{"formula": "[TiO(C₂H₃O₂)₂(OH)₂]²⁻(aq)", "case": "distorted octahedral, singlet, ligand bound by 3 carboxyl O; ligand, in any protonation state: acetate", "xc": "B3LYP-D4/C-PCM with no outer waters", "highest normal-mode frequency (harmonic) [cm^-1]": 3791}
{"formula": "[Ba(C₆H₅O₇)(OH)(H₂O)₆]²⁻(aq)", "case": "distorted bicapped square antiprismatic, singlet, ligand bound by 1 alcohol OH and 2 carboxyl O, protonated at coordinated alcohol O; ligand, in any protonation state: citrate", "xc": "B3LYP-D4/C-PCM with no outer waters", "highest normal-mode frequency (harmonic) [cm^-1]": 3828}
{"formula": "[Bi(C₆H₄O₂)(OH)(H₂O)₂] species in an aqueous medium", "case": "roughly square pyramidal, singlet, ligand bound by 2 phenolic O; ligand, in any protonation state: catecholate", "xc": "B3LYP-D4/C-PCM with no outer waters", "highest normal-mode frequency (harmonic) [cm^-1]": 3831}
{"formula": "[Sn(C₂H₃O₂)₂(H₂O)₂] species in an aqueous medium", "case": "distorted seesaw, singlet, ligand bound by 2 carboxyl O; ligand, in any protonation state: acetate", "xc": "B3LYP-D4/C-PCM with no outer waters", "highest normal-mode frequency (harmonic) [cm^-1]": 3826}
{"formula": "[Cu(C₁₀H₁₂N₂O₈)(OH)]³⁻ in aqueous solution", "case": "distorted octahedral, doublet, ligand bound by 2 amine N and 3 carboxyl O; ligand, in any protonation state: ethylenediaminetetraacetate", "xc": "B3LYP-D4/C-PCM with no outer waters", "highest normal-mode frequency (harmonic) [cm^-1]": 3810}
{"formula": "[Pb(C₁₀H₁₂N₂O₈)]²⁻(aq)", "case": "roughly trigonal prismatic, singlet, ligand bound by 2 amine N and 4 carboxyl O; ligand, in any protonation state: ethylenediaminetetraacetate", "xc": "B3LYP-D4/C-PCM with no outer waters", "highest normal-mode frequency (harmonic) [cm^-1]": 3127}
{"formula": "[RhCl₃(H₂O)₃] species in an aqueous medium", "case": "octahedral coordination, spin singlet", "xc": "B3LYP-D4/C-PCM with no outer waters", "highest normal-mode frequency (harmonic) [cm^-1]": 3778}
{"formula": "aqueous species Co(C₂H₃O₂)₂(H₂O)₄⁺", "case": "octahedral, singlet, ligand bound by 2 carboxyl O; ligand, in any protonation state: acetate", "xc": "B3LYP-D4/C-PCM with no outer waters", "highest normal-mode frequency (harmonic) [cm^-1]": 3778}
{"formula": "aqueous [Ga(C6H4O2)3]³⁻", "case": "octahedral, singlet, ligand bound by 6 phenolic O; ligand, in any protonation state: catecholate", "xc": "B3LYP-D4/C-PCM with no outer waters", "highest normal-mode frequency (harmonic) [cm^-1]": 3181}
{"formula": "aqueous species Co(C₆H₆O₇)(H₂O)₃⁺", "case": "octahedral, singlet, ligand bound by 1 alcohol OH and 2 carboxyl O, protonated at carboxyl O and coordinated alcohol O; ligand, in any protonation state: citrate", "xc": "B3LYP-D4/C-PCM with no outer waters", "remark": "a species may have a lower form", "highest normal-mode frequency (harmonic) [cm^-1]": 3777}
{"formula": "[Ag(C₂H₄NO₂)₂]⁻ in aqueous solution", "case": "distorted T-shaped, singlet, ligand bound by 2 amine N and 1 carboxyl O; ligand, in any protonation state: glycinate", "xc": "B3LYP-D4/C-PCM with no outer waters", "highest normal-mode frequency (harmonic) [cm^-1]": 3549}
{"formula": "aqueous species Zn(C₆H₁₅NO₃)(H₂O)₂²⁺", "case": "distorted octahedral, singlet, ligand bound by 3 alcohol OH and 1 amine N, protonated at coordinated alcohol O ×3; ligand, in any protonation state: triethanolamine", "xc": "B3LYP-D4/C-PCM with no outer waters", "highest normal-mode frequency (harmonic) [cm^-1]": 3829}